Simulation summary

Formula	Space group	Case	Theory	Remark	Result
trigonal HfMoS3Te	P3m1	at 4 GPa	r2SCAN+D3(BJ)	-	volume 19.7 Å³ per atom
trigonal Pd9AlSn2	P-3m1	-	r²SCAN	-	volume 15.5 Å³ per atom
Zr2Nb4C3	P-3m1	-	PET-OMAD-S (machine-learned potential)	-	frequency of the lowest Γ-point optical mode (negative values denote imaginary frequencies) 37.07 cm-1
tetragonal ScZrGa	I4mm	-	OFR2	-	volume 20.1 Å³ per atom
CuRhPt4Al6	I4/mmm	-	PET-OMat-S (machine-learned potential)	-	polycrystalline shear modulus in the Voigt-Reuss-Hill approximation 33.87 GPa; Young's modulus E in the Hill approximation 93.82 GPa; elastic constant C11 220.5 GPa; elastic constant C12 98.76 GPa; elastic constant C13 136.5 GPa; elastic constant C33 129.2 GPa
L12 CrNi3	-	-	SCAN	doubtful: it includes the strain energy of another functional's geometry	enthalpy of formation -0.03 eV per atom
TiSiO4	Cmmm	-	rigid-ion Morse (force field)	-	polycrystalline shear modulus in the Voigt-Reuss-Hill approximation 128.7 GPa; Young's modulus E in the Hill approximation 332.8 GPa; Poisson's ratio νH in the Hill approximation 0.293; vL (polycrystal) 10.31 km s⁻¹; isotropic aggregate VS 5.580 km s⁻¹; θD from the mean sound velocity 879.4 K
orthorhombic CsAuZnSe2	Cmme	+2.25% shear strain between [001] and [100]	r²SCAN	-	calculated minimum direct energy gap 2.312 eV
K3InBr4	I4/mmm	-	r2SCAN+SOC	-	conduction-band effective mass 0.43 m₀
cubic ScZrMo4	F-43m	-	HSE	-	calculated bandgap energy 0.00 eV
cubic Mg3BeSe4	P-43m	-	HSE	-	calculated bandgap energy 3.71 eV
monoclinic GaAlS2Se	Cm	+1% biaxial strain in the (100) plane	LDA	-	calculated bandgap energy 1.61 eV
cubic Rb3GaH6	Fm-3m	-	GGA-PBEsol	-	frequency of the lowest Γ-point optical mode (negative values denote imaginary frequencies) -205.1 cm-1; one-third of the trace of the high-frequency dielectric tensor 3.682; static refractive index n(0) averaged over directions 1.919; birefringence Δn (ne − no) 0.000
CdAg	R-3m	-	GGA-PBEsol	doubtful	average band velocity magnitude at EF 12.90 10⁵ m/s
Hf3ZrSe5Te3	P3m1	on the lattice of Hf3TiSe5Te3	r2SCAN+rVV10	-	frequency of the lowest Γ-point optical mode (negative values denote imaginary frequencies) 15.73 cm-1
Mg9InAl2	P4/mmm	-	GGA-PBEsol	without LO-TO splitting	highest-frequency Γ mode without LO–TO splitting 262 cm-1